First-principles data

With DFT-PBEsol, we obtain for Au interstitial migration in cubic C [Fd$\bar{3}$m] (path: the lowest for long-range travel, charge +1) a migration barrier of 4.85 eV.

With DFT-r2SCAN, we obtain for Ca interstitial migration in zinc-blende SiGe (an ordered alloy, path: the lowest for long-range travel, charge +2) (remark: not checked against measurements) a migration barrier of 1.55 eV, a migration volume (positive if pressure raises the barrier) of 4.7 Å³, a slope of the migration barrier with tensile biaxial strain in the (001) plane of -32 meV/%, a slope of the migration barrier with tensile strain under uniaxial stress along [110] (minimum over orientations) of -72 meV/% and a slope of the migration barrier with tensile strain under uniaxial stress along [110] (maximum over orientations) of 41 meV/%.